Simulation summary

CoMoS2Se2, 2D sheet, +3% uniaxial strain in its plane, at right angles to a shortest lattice vector, other dimensions held by PBEsol => density of states within about 0.2 eV of the Fermi level 0.557 states/eV per atom, spin polarisation near the Fermi level 56.06 %, largest spin moment on one atom 0.746 μB
cubic NiPt2 [Fm-3m] by PBEsol => density of states within about 0.2 eV of the Fermi level 1.364 states/eV per atom, mean Fermi velocity 2.225 10⁵ m/s, spin polarisation near the Fermi level -31.81 %, largest spin moment on one atom 0.817 μB
monoclinic ordered W0.75Mo0.25 [P2/m], +1.5% uniaxial strain along [100] by PBEsol => density of states within about 0.2 eV of the Fermi level 0.493 states/eV per atom, uniaxial stress, positive in tension 5.292 GPa
orthorhombic Sc2AuAlGe2 [Pmm2] by rSCAN => density of states within about 0.2 eV of the Fermi level 0.417 states/eV per atom
orthorhombic Au2PbP2 [Cmcm], +0.75% biaxial strain in the (001) plane by PBEsol => density of states within about 0.2 eV of the Fermi level 0.322 states/eV per atom, energy relative to the unstrained cell 1.215 meV/atom, mean in-plane stress, positive in tension 1.311 GPa
monoclinic TaPtAs2I2 [Pm] by MS2 => density of states within about 0.2 eV of the Fermi level 0.403 states/eV per atom
cubic manganese gallium nitride (Mn3GaN) [Pm-3m], +1% biaxial strain in the (001) plane by PBE => density of states within about 0.2 eV of the Fermi level 0.743 states/eV per atom, spin polarisation near the Fermi level -29.22 %, largest spin moment on one atom 1.066 μB, energy relative to the unstrained cell 3.345 meV/atom, mean in-plane stress, positive in tension 4.773 GPa [measured: unstrained Mn3GaN (cubic, Pm-3m): ordered moment = 2.34 μB (for Mn, 4.2 K)]
tetragonal InAgSe [P4/mmm], at 15 GPa by MS2 => density of states within about 0.2 eV of the Fermi level 0.320 states/eV per atom, mean Fermi velocity 8.494 10⁵ m/s
hexagonal NiCu [P-6m2], -3% biaxial strain in the (0001) plane, other dimensions held by PBE (remark: doubtful) => density of states within about 0.2 eV of the Fermi level 1.142 states/eV per atom
Ti3V3C4 [P3m1] by PBE => density of states within about 0.2 eV of the Fermi level 0.483 states/eV per atom, spin polarisation near the Fermi level 14.96 %, largest spin moment on one atom 0.654 μB
monoclinic PtCoGeSi [P21/m] by r2SCAN => density of states within about 0.2 eV of the Fermi level 0.186 states/eV per atom
TiGe [P63/mmc] by r2SCAN => density of states within about 0.2 eV of the Fermi level 0.260 states/eV per atom
hexagonal VMoTe4 [P-6m2] by rev-vdW-DF2 => density of states within about 0.2 eV of the Fermi level 0.301 states/eV per atom, spin polarisation near the Fermi level -25.00 %, largest spin moment on one atom 0.858 μB
trigonal TaHf2C3 [P-3m1], on the lattice of TaNb2C3 by MS2 => density of states within about 0.2 eV of the Fermi level 0.210 states/eV per atom
A15 Zr3Sn by vdW-DF => density of states within about 0.2 eV of the Fermi level 1.387 states/eV per atom
NbReS4 [P-6m2], at 6 GPa by PBEsol => density of states within about 0.2 eV of the Fermi level 0.683 states/eV per atom
HfGe2 [Cmcm] by PW91 => density of states within about 0.2 eV of the Fermi level 0.248 states/eV per atom
trigonal GaAl2 [P-3m1] by LDA => density of states within about 0.2 eV of the Fermi level 0.386 states/eV per atom, mean Fermi velocity 13.62 10⁵ m/s
cubic TaGe [F-43m] by LAK => density of states within about 0.2 eV of the Fermi level 0.682 states/eV per atom, mean Fermi velocity 4.303 10⁵ m/s
Zn5Se2Te3 [C2/m] by LDA => density of states within about 0.2 eV of the Fermi level 0.404 states/eV per atom
hexagonal HfAuGa [P-6m2], +4.5% biaxial strain in the (0001) plane, other dimensions held by revPBE => density of states within about 0.2 eV of the Fermi level 0.490 states/eV per atom
monoclinic ScMo2Cr [P2/m], +2% biaxial strain in the (100) plane by PBE => density of states within about 0.2 eV of the Fermi level 1.070 states/eV per atom, mean Fermi velocity 3.479 10⁵ m/s, energy relative to the unstrained cell 9.111 meV/atom, mean in-plane stress, positive in tension 4.537 GPa
monoclinic Ag2As2S3TeSe2 [Cm] by PBE+rVV10L => density of states within about 0.2 eV of the Fermi level 0.306 states/eV per atom
TiPdGe [P4/nmm] by AM05 => density of states within about 0.2 eV of the Fermi level 0.795 states/eV per atom
tetragonal SnSi2 [I4/mmm] by PBE => density of states within about 0.2 eV of the Fermi level 0.456 states/eV per atom, mean Fermi velocity 12.46 10⁵ m/s
C54 TiSi2 [Fddd], +2.25% uniaxial strain along [010], other dimensions held by PBEsol => density of states within about 0.2 eV of the Fermi level 0.370 states/eV per atom, energy relative to the unstrained cell 6.747 meV/atom, uniaxial stress, positive in tension 6.989 GPa
delta-hafnium nitride, -2.4% biaxial strain in the (001) plane by revPBE => density of states within about 0.2 eV of the Fermi level 0.305 states/eV per atom, mean Fermi velocity 10.69 10⁵ m/s, energy relative to the unstrained cell 28.55 meV/atom, mean in-plane stress, positive in tension -17.14 GPa
NiZnPCl, 2D sheet by PBE => density of states within about 0.2 eV of the Fermi level 0.653 states/eV per atom, spin polarisation near the Fermi level -71.18 %, largest spin moment on one atom 1.100 μB
monoclinic SrZn2N2 [P2/m] by LDA (remark: doubtful: the average over energy may be far from the value at the Fermi level itself, and can even change the other way) => density of states within about 0.2 eV of the Fermi level 0.207 states/eV per atom
monoclinic Bi2Sb2As3Br3 [Cm] by LDA => density of states within about 0.2 eV of the Fermi level 0.273 states/eV per atom
C15 ScNi2 by LDA => density of states within about 0.2 eV of the Fermi level 0.697 states/eV per atom
tetragonal SnWN2Se2 [P4mm] by PBEsol => density of states within about 0.2 eV of the Fermi level 0.417 states/eV per atom